Calculated properties

Zn substituting for Al (site 1 of 4) in GaAl2AsSb2 (P3m1) (1 in 16) was studied in SCAN+rVV10 (remark: doubtful: it includes the strain energy of another functional's geometry), where its ΔE_sub equals 0.83 eV.
Within rev-vdW-DF2, the monoclinic TiAl5 (010) surface (#12) (4.3-Å-thick slab) (remark: doubtful: it includes the strain energy of another functional's geometry) is found to have a surface energy γ of 1.05 J/m2.
Within HSE12, a thin (101)-oriented layer of LaPdBi2 (about 8 Å thick, orientation given in the ordered crystal's axes, with antimony in place of the outermost bismuth) is found to have an electronic DOS in a window of about ±0.2 eV centered on the Fermi energy of 0.414 states/eV per atom.
Within hybrid DFT (HSE06), Sn substituting for Ir in A15 V3Ir (Pm-3n) (1 in 8) is found to have an electronic DOS in a window of about ±0.4 eV centered on the Fermi energy of 0.551 states/eV per atom.
Within DFT (r2SCAN), substitutional magnesium on the cobalt site (MgCo) in L21 FeCo2Ge (1 out of 16) is found to have a ΔE_sub of 1.78 eV.
Substitutional tellurium on the antimony site (TeSb) (site 1 of 2) in monoclinic ordered In0.75Ga0.25Sb (#5) (1 out of 12) was studied in DFT (r2SCAN), where its lattice constant a equals 18.19 Å, its unit-cell edge length b equals 3.246 Å, its lattice constant c equals 8.123 Å, its mean dopant–neighbour distance over the 6 closest atoms equals 3.171 Å and its volumetric strain based on volume per atom equals 1.138 %.
monoclinic Nb2Mo3 (#12) was studied in PET-OMat-S (machine-learned potential) (remark: without LO-TO splitting), where its highest-frequency Γ mode without LO–TO splitting equals 243 cm⁻¹.
Within r²SCAN+D3(BJ), substitutional aluminum on the molybdenum site (AlMo) (site 2 of 2) in rhombohedral ordered W0.5Mo0.5S2 (#160) (doped with 16.7% aluminum) is found to have a lattice constant a of 3.188 Å, a lattice constant c of 73.45 Å, a mean dopant–neighbour distance over the 6 closest atoms of 2.426 Å and a volumetric strain based on volume per atom of 0.298 %.
Substitutional iridium on the ruthenium site (IrRu) in tetragonal RuSn2 (#140) (1 out of 8) was studied in DFT (r2SCAN), where its electronic DOS in a window of about ±0.4 eV centered on the Fermi energy equals 0.574 states/eV per atom.
Within DFT (r2SCAN), a neutral Co interstitial in Cs2CoS2F (P-3m1) (24-atom cell) (remark: doubtful) is found to have a maximum change in position of a host atom of 0.444 Å.
A neutral selenium interstitial (Se_i) in trigonal MgZn5Se2Te4 (#156) (36-atom simulation cell) was studied in hybrid DFT (HSE06), where its computed max. energy gap near EF equals 1.222 eV and its computed occupied-unoccupied gap equals 1.222 eV.
The (110) surface of WMoSi2 (P4mm) (11.2 Å film) was studied in DFT (PBEsol), where its surface energy γ equals 2.50 J/m2.